- gaseous SeH(NHtBu), name: (tert-butylamido)hydridoselenium: ωB97M-V//ωB97X-D3(BJ) contribution of selenium 4p atomic orbitals to the molecular orbital holding the excess electron in the dissociated anion 96 %, spatial extent (rms radius) of the excess-electron orbital in the fragmented anion 1.6 angstrom